## ordered Hf0.5Zr0.5O2 [No. 65], Ag(Zr) center, growth conditions chosen to minimise the dopant's formation energy, chemical potentials of 0 eV (Ag) and -9.04 eV (Zr) referenced to the elements
r²SCAN with HSE06 band edges results
remark: the host itself is unstable; the chemical potentials are unsure; not checked against measurements
defect formation energy of the +1 charge state for EF at the valence band edge: 2.86 eV
defect formation energy of the 0 charge state for EF at the valence band edge: 3.82 eV
defect formation energy of the -1 charge state for EF at the valence band edge: 5.01 eV
defect formation energy of the -2 charge state for EF at the valence band edge: 7.03 eV
defect formation energy of the -3 charge state for EF at the valence band edge: 9.72 eV
midgap formation energy: 1.73 eV

## ordered Ga0.75Al0.25P [No. 215], Si(i) center, alloy with ordered site occupancies, growth conditions best suited to forming the defect, μ_Si − μ_Si(elemental) = 0 eV
r²SCAN with HSE06 band edges results
remark: a lower state may be missing; the guest may have taken a host atom's site; not checked against measurements
defect formation energy of the 0 charge state for EF at the valence band edge: 4.52 eV
defect formation energy of the -2 charge state for EF at the valence band edge: 8.49 eV
midgap formation energy: 4.52 eV

## zinc-blende ZnSe, Sc(Zn) center, growth conditions chosen to minimise the dopant's formation energy, chemical potentials of -2.38 eV (Sc) and 0 eV (Zn) referenced to the elements
r²SCAN with HSE06 band edges + a polaron self-interaction correction results
remark: not checked against measurements
defect formation energy of the 0 charge state for EF at the valence band edge: 1.71 eV

## rhombohedral Bi2Te3 [R-3m], P on Bi's site, in the growth that favours it most, with chemical potentials relative to the elements of 0 eV for P and -0.67 eV for Bi
r²SCAN+rVV10 with HSE06 band edges results
remark: not checked against measurements
defect formation energy of the 0 charge state for EF at the valence band edge: 0.66 eV
defect formation energy of the -1 charge state for EF at the valence band edge: 1.75 eV
defect formation energy of the -2 charge state for EF at the valence band edge: 2.80 eV
midgap formation energy: 0.66 eV

## luzonite Ga0.75Al0.25As, Zn(i) center, ordered compound, μi set to the pure elements
HSE06 results
remark: a lower state may be missing; the guest may have taken a host atom's site; not checked against measurements
defect formation energy of the 0 charge state for EF at the valence band edge: 2.29 eV

## hafnon (hafnium(IV) silicate), Mn(Si) center, atoms exchanged with reservoirs of the pure elements
HSE06 results
remark: a hybrid suits this metal reservoir poorly; not checked against measurements
defect formation energy of the -2 charge state for EF at the valence band edge: 12.47 eV

## GaAl7N8 [Cm], interstitial Pt, an ordered alloy, in the growth that favours it most, with chemical potentials relative to the elements of -1.36 eV for Pt
r²SCAN with HSE06 band edges results
remark: a lower state may be missing; not converged with the cell's size; not checked against measurements
defect formation energy of the 0 charge state for EF at the valence band edge: 9.09 eV
midgap formation energy: 9.09 eV

## BiSbTe3 [No. 10], Co(Bi) center, atomically ordered alloy, growth limit most favourable to defect formation, cobalt and bismuth chemical potentials of -0.37 and -0.49 eV, respectively, measured from the elements
r²SCAN+rVV10 with HSE06 band edges results
remark: an unsure finite-size correction; not checked against measurements
defect formation energy of the -1 charge state for EF at the valence band edge: 1.27 eV
defect formation energy of the -2 charge state for EF at the valence band edge: 1.68 eV
midgap formation energy: 0.97 eV

## cubic strontium titanium trioxide [No. 221], In(Ti) center, growth conditions chosen to minimise the dopant's formation energy, chemical potentials of -3.1 eV (In) and -8.87 eV (Ti) referenced to the elements
r²SCAN with HSE06 band edges results
remark: not checked against measurements
defect formation energy of the +1 charge state for EF at the valence band edge: 1.35 eV

## 2H-molybdenum(IV) telluride [No. 194], Cr(i) center, under the most favourable growth conditions for the dopant, Δμ_Cr = -0.61 eV relative to the elemental phase
r²SCAN+rVV10 with HSE06 band edges results
remark: a lower state may be missing; not checked against measurements
defect formation energy of the +2 charge state for EF at the valence band edge: 1.26 eV
defect formation energy of the +1 charge state for EF at the valence band edge: 1.64 eV
defect formation energy of the 0 charge state for EF at the valence band edge: 2.50 eV
defect formation energy of the -1 charge state for EF at the valence band edge: 3.17 eV
defect formation energy of the -2 charge state for EF at the valence band edge: 5.09 eV
midgap formation energy: 2.24 eV

## cubic yttrium sesquioxide [No. 206], Ir(Y) center, Wyckoff 8a site with 6 O neighbours, mean distance 2.28 Å, under the most favourable growth conditions, Δμ_Ir = 0 eV and Δμ_Y = -7.44 eV relative to the elemental phases
r²SCAN with HSE06 band edges results
remark: not checked against measurements
defect formation energy of the -3 charge state for EF at the valence band edge: 14.84 eV

## ordered Ga0.25Al0.75P [No. 215], W(Al) center, atomically ordered alloy, growth limit most favourable to defect formation, tungsten and aluminum chemical potentials of -0.43 and -1.08 eV, respectively, measured from the elements
r²SCAN with HSE06 band edges results
remark: not checked against measurements
defect formation energy of the +2 charge state for EF at the valence band edge: 1.49 eV
defect formation energy of the +1 charge state for EF at the valence band edge: 1.62 eV
defect formation energy of the 0 charge state for EF at the valence band edge: 3.08 eV
defect formation energy of the -1 charge state for EF at the valence band edge: 5.22 eV
defect formation energy of the -2 charge state for EF at the valence band edge: 8.09 eV
midgap formation energy: 2.78 eV

## wurtzite indium mononitride [No. 186], Br(N) center, Δμ_Br = -1.53 eV, Δμ_N = -0.2 eV, relative to the elemental phases
r²SCAN with HSE06 band edges results
remark: an unsure finite-size correction; not converged with the cell's size; not checked against measurements
defect formation energy of the +2 charge state for EF at the valence band edge: -0.76 eV
midgap formation energy: -0.08 eV

## ordered In0.5Al0.5P [No. 115], Pt(In) center, growth conditions chosen to minimise the dopant's formation energy, chemical potentials of -1.34 eV (Pt) and -0.24 eV (In) referenced to the elements
r²SCAN with HSE06 band edges results
remark: not checked against measurements
defect formation energy of the +2 charge state for EF at the valence band edge: 2.19 eV
defect formation energy of the +1 charge state for EF at the valence band edge: 2.22 eV
defect formation energy of the 0 charge state for EF at the valence band edge: 2.78 eV
defect formation energy of the -1 charge state for EF at the valence band edge: 3.90 eV
defect formation energy of the -2 charge state for EF at the valence band edge: 5.62 eV
midgap formation energy: 2.77 eV